At the DFT (r2SCAN) level, a single additional Ta atom in Ti2CN (I4_1/amd, No. 141) (ordered alloy, occupying one Ti site after displacing its Ti atom) shows a QTAIM atomic charge q(Ta) of 2.09 e, a local magnetic moment on Ta of 0 μB, a relaxation volume of 24.8 Å^3, a closest Ta-C contact of 2.12 Å and a closest Ta-N contact of 2.14 Å.
At the DFT (PBEsol) level, FE o-phase ZrO2 (Pca2_1) containing substitutional Al (12.5% of cations, filling adjacent bc cation planes in turn) and compensating O vacancies (3.12% of O sites) (zero stress, Zr28Al4O62 supercell, lowest-energy unconstrained polarization switching path found for 32 formula units) (remark: not checked against measurements; the polar phase is strongly distorted) shows a ferroelectric switching barrier of 38.6 meV per formula unit.